First-principles data

1. amorphous InGaZnO4, O atom (bonded to 2 Ga and 1 Zn; 3.91 Å from the defect) at an O vacancy (charge 0; the missing O was bonded to 2 In and 1 Ga; nearest metals In at 1.4 Å, Ga at 1.7 Å, In at 2.2 Å, Ga at 3.7 Å and Ga at 3.7 Å): LAK on r2SCAN geometries (remark: such values missed their lab check; a learned potential made the glass) quadrupole coupling C_Q of ¹⁷O 4.72 MHz
2. wurtzite AlN containing 8.33 at.% gadolinium relative to total cations, (0001) film, biaxial strain ε = -3%, one quasi-random cation arrangement in an Al44Gd4N48 cell: GGA-PBEsol (remark: not checked against measurements) lattice constant a 3.081 Å, lattice constant c 5.146 Å
3. antiparallel bilayer of HfSe2 on ZrSe2 midway between AbC AcB and AbC BaC stacking, stacking order: bottom → top, anions: uppercase, in-plane lattices: strained to match: LDA (remark: not checked against measurements; rough, as the gap is nearly or fully closed) energy relative to AbC AcB stacking 14.22 meV per unit cell, interlayer spacing between the facing atomic planes 3.035 Å, electrostatic potential step (vacuum above minus below) 47.6 mV
4. single Ga atom on free-standing ML 1T-TiS2 with a top-bottom S vacancy pair at the shortest possible separation: r2SCAN+rVV10 (remark: not checked against measurements; the empty opening is metastable; assumes that the spin changes freely) barrier to pass through the sheet from where it lands 1.36 eV
5. amorphous HfO2 film surface with an areal OH density of 6.7/nm², reaction O-[C4H12NSi]* + Hf(MeCp)2Me(OMe) → O-Hf(MeCp)2(OMe)* + [C4H12NSi]Me (Hf(MeCp)2Me(OMe) = methoxo(methyl)bis(methylcyclopentadienyl)hafnium) at a full inhibitor layer of bis(dimethylamino)dimethylsilane (bound by SiMe2(NMe2)2 + H* → SiC4H12N* + C2H7N; 1.7 per nm²), 1.19 nm² periodic slab, gas held at 10 Pa: transition-state theory on ωB97M-V//r2SCAN+rVV10 (remark: not checked against measurements; from a constrained structure, not a true saddle; one patch of a glass that a learned potential made; other bonds change too; the final products' energy is unknown; with estimated vibrations) log10 of the net rate per site in s⁻¹, ignoring competing reactions (150 °C) -42.3, log10 of the net rate per site in s⁻¹, ignoring competing reactions (250 °C) -35.0, log10 of the net rate per site in s⁻¹, ignoring competing reactions (350 °C) -30.0
6. am-SiO2 with a surface OH concentration of 4.1 per nm², C atom (in C4H11O3Si; bonded to 3 H and C; one of 2 alike) of the adsorbed product of the step O-Si(OEt)3* + H2O → O-Si(OH)(OEt)2* + EtOH (earlier: Si(OEt)4 binds at O-H and loses OEt as EtOH), areal coverage of 0.69 per square nanometer: PBEsol ΔSCF on r2SCAN+rVV10 geometries (remark: its lab check passed, but had no case like this; one small patch, and a learned potential made the glass; the surface is metastable, as it has a lower form; the product may have lower forms) core-level C 1s binding energy (from the vacuum level of the adsorbate-free surface, calibrated to one measured line) 290.47 eV
7. reaction [Ga(H2O)6]³⁺ ⇌ [Ga(OH)(H2O)5]²⁺ + H⁺ in aqueous solution: ωB97M-V/SMD//B3LYP-D4 with no outer waters and a literature proton hydration energy (remark: this method missed its lab check; the method's mean absolute error on like measurements is 4.1 log units) pKa at 25 °C -4.7, standard Gibbs energy of reaction at 25 °C -26.8 kJ/mol
8. α-Al2O3 in R-3c, vacancy of Al, net spin 1 μB at charge -2 and 0 μB at charge -3: HISS (remark: the carrier changes its orbital on the way; from an extrapolated curve; such barriers missed their lab check, and real ones can be far lower) classical capture barrier from the configuration-coordinate curves (hole capture at charge -3) 0.12 eV